Calculated properties

At the PET-OMat-S (machine-learned potential) level, Ca$_{2}$CoAu$_{3}$ in C2/m, monoclinic shows a bulk modulus of 73 GPa.